DFT results

compound, space group, system, theory, remark, result
CaPdRuGe₂ (calcium palladium ruthenium germanide), #119, "neutral vacant calcium site, 25-atom cell", SOGGA, -, density of states N(E) averaged over approximately E_F ± 0.4 eV 0.439 states/eV per atom
Cr₂Co₂C (chromium cobalt carbide), #12, -, SevenNet-l3i5 (machine-learned potential), -, atomic volume 10 Å^3/atom
InSbSe₂, #166, "(11-20) slab, 14.6 Å film", PBEsol, -, computed E_g 0.0 eV
CaBi₂O₄ (calcium bismuth oxide), #43, -, PBEsol, -, lowest zone-center optical phonon frequency (negative if imaginary) 43.98 cm⁻¹
intermetallic Pd₂AgZn, #225, "neutral palladium-on-silver antisite defect, 32-atom cell, from the pure elements", LDA, doubtful: it includes the strain energy of another functional's geometry, E_form 0.2 eV
YAgS2, P3m1, "Cd substituting for Ag, 1 in 9", r2SCAN, -, substitution energy 0.9 eV
RhPd3Ge4, Pm, "neutral Rh vacancy, 32-atom cell, from the pure elements", PET-MAD-S 1.6 (machine-learned potential), -, E_form 2.0 eV
intermetallic Ca₂AgCu₂, #15, "(100) slab, 14.2 Å film", r²SCAN+rVV10, -, E_surf 0.9 J/m^2
BaRhGe₃ (barium rhodium germanide), #107, "(100) slab, 6.8 Å film", LDA, -, computed E_g 0.0 eV
AgCuAl₂S₄ (silver copper aluminum sulfide), #121, -, HSE06, -, computed E_g 2.6 eV
intermetallic GdCuGa₃, #107, "(100) slab, 6.1 Å film", HSE12, doubtful: it includes the strain energy of another functional's geometry, E_surf 1.2 J/m^2
intermetallic Ni₄Al, -, "film with its surfaces parallel to the (001) planes, about 7 Å thick", PBEsol+DMFT, -, highest long-lived on-site d-electron moment in the paramagnetic (PM) phase 0.310 μ_B; highest instantaneous on-site magnetic moment of the d electrons 1.003 μ_B; quasiparticle mass enhancement 1/Z 2.041
Al₈N₇P, #8, "neutral vacant aluminum site (site 2 of 8), 32-atom cell", TM, doubtful, net spin magnetic moment per cell 0.193 μ_B; largest atomic spin magnetic moment 0.015 μ_B
Fe2Co5Pt, R3m, -, r2SCAN, -, E_f 0.0 eV per atom
Sc₃BiTe₂ (scandium bismuth telluride), #139, "(001) slab, 8.8 Å film", r2SCAN, -, average nearest-neighbour interatomic distance 2.885 Å; film thickness measured between the outermost atomic centers 6.329 Å; min. internuclear distance 2.790 Å
Cr₃C₂ (chromium carbide), #63, "(110) slab, 5.3 Å film", SevenNet-0 (machine-learned potential), -, E_surf 2.9 J/m^2
intermetallic IrPdCuGa, #216, "neutral copper-on-gallium antisite defect, 32-atom cell, from the pure elements", r²SCAN+D3(BJ), -, E_form 1.9 eV
Ag₃AsSe₄, #215, "neutral silver-on-arsenic antisite defect, 32-atom cell", HSE06, -, density of states N(E) averaged over approximately E_F ± 0.4 eV 0.439 states/eV per atom
L12 Ni₃Ge, -, "cobalt-for-germanium substitution, 1 in 8", r2SCAN, -, "lattice parameter a 3.529 Å; ⟨d_NN⟩ (dopant site, 12-fold coordination) 2.478 Å; change in cell volume per atom -0.317 %"
SrAsH, #160, "neutral vacant strontium site, 36-atom cell", r2SCAN, -, average nearest-neighbor outward relaxation at the defect site -0.479 Å; largest atomic shift in the host crystal 0.505 Å
Zr₃Se₄Te₂, -, "sulfur-for-tellurium substitution in a sheet, 16.7% S", r2SCAN, -, electron affinity 5.0 eV
Ir₂Cu₂S₃O₃, #8, -, PBEsol, -, E_f -0.4 eV per atom
TiNb5, Cmmm, "(100) surface, 9.2 Å film", r2SCAN, -, WF 4.6 eV
L12 TmIn₃, -, -, SCAN+rVV10, -, E_f -0.5 eV per atom
Mg₂SeS, #123, -, PBEsol, -, computed E_g 2.1 eV
Ga₄S₃Te₃, #8, "nanosheet, 2 layers", rVV10, -, computed E_g 0.0 eV
intermetallic AgCu₄Sn, #216, "antimony-for-tin substitution, 1 in 4", SOGGA, -, substitution energy 0.3 eV
PdAl, P213, "As substituting for Al, 1 in 16", r2SCAN, -, density of states N(E) averaged over approximately E_F ± 0.4 eV 0.177 states/eV per atom
H₃CdSI₃, #1, "nanosheet, 1 layer", r²SCAN+rVV10, doubtful: it includes the strain energy of another functional's geometry, E_f -0.4 eV per atom
TaW2Mo, P4/mmm, "Nb substituting for Ta, 1 in 8", optB88-vdW, -, density of states N(E) averaged over approximately E_F ± 0.4 eV 0.451 states/eV per atom
Ba₂TaS₂Se₂, #139, "(100) slab, 11.9 Å film", r²SCAN+SOC, doubtful: it includes the strain energy of another functional's geometry, E_surf 0.6 J/m^2
t-LaNbO₄, -, "ruthenium-for-niobium substitution, 1 in 8", PET-OMat-S (machine-learned potential), -, substitution energy 7.0 eV